Simulation summary

| Crystal | Space group | Functional | Remark | Electron effective mass [mₑ] |
|---|---|---|---|---|
| SnSi₉ (tin silicide) | Imm2 | HSE | doubtful | 0.27 |